Calculated properties

| crystal | case | functional | remark | result |
|---|---|---|---|---|
| clean (100)-oriented TiN surface | reaction imidazole → C3H3N2* + H* (by C-H scission, with the H going to the surface's N), 1.16 nm² supercell | r2SCAN+rVV10 | its electronic state is in doubt | transition-state Bader charge of the reacting Ti atom 1.84 e; transition-state Bader charge of the reacting N atom -1.73 e; transition-state Bader charge of the reacting C atom 0.68 e; transition-state Bader charge of the reacting H atom 0.35 e |
| bare rutile TiO2(110) | reaction HfCl4 → HfCl3* + Cl* (dissociative adsorption), 1.15 nm² cell | r2SCAN+rVV10 | sensitive to the slab's thickness | transition-state Bader charge of the reacting Ti atom 2.32 e; transition-state Bader charge of the reacting O atom -1.27 e; transition-state Bader charge of the reacting Hf atom 2.48 e; transition-state Bader charge of the reacting Cl atom -0.58 e |